Calculated properties

When rhombohedral lutetium scandate [No. 160] (uniaxially strained by +1.5% along [0001]) is calculated with PBEsol, the lattice parameter a is 3.461 Å, the lattice parameter c is 18.62 Å, the crystal density is 6.909 g/cm³, the average nearest-neighbor distance is 2.077 Å, the minimum first-shell distance around O is 2.005 Å and the d_max from O to its first coordination shell is 2.295 Å.
When orthorhombic B5N2As3 [No. 44] (under an applied pressure of 4 GPa) is calculated with PBE, the lattice parameter a is 3.068 Å, the lattice parameter b is 15.19 Å, the lattice parameter c is 4.355 Å, the crystal density is 5.021 g/cm³, the average nearest-neighbor distance is 1.747 Å and the minimum first-shell distance around B is 1.571 Å.
When YPt2InP [P4/nmm] is calculated with PBEsol, the lattice parameter a is 4.374 Å, the lattice parameter c is 10.00 Å, the crystal density is 10.85 g/cm³, the average nearest-neighbor distance is 2.629 Å, the minimum first-shell distance around Pt is 2.368 Å and the d_max from Pt to its first coordination shell is 2.643 Å.
When CdMn3Te4 [P-3m1] (+1% uniaxial strain along [11-20]) is calculated with PBE (remark: not the ground state), the lattice parameter a is 4.240 Å, the lattice parameter c is 12.66 Å, the crystal density is 6.593 g/cm³, the average nearest-neighbor distance is 2.885 Å, the minimum first-shell distance around Mn is 2.842 Å and the d_max from Mn to its first coordination shell is 2.957 Å.